DFT results

AlSiCN (P3m1, No. 156), (11-20) plane strained biaxially by -1.5% | DFT-LDA | energy relative to the unstrained cell: 7.181 meV/atom | mean in-plane stress, positive in tension: -7.492 GPa
AcLi2NaP2 (P-3m1, No. 164), (0001) plane strained biaxially by -1.5% | DFT-LDA | energy relative to the unstrained cell: 3.777 meV/atom | mean in-plane stress, positive in tension: -2.069 GPa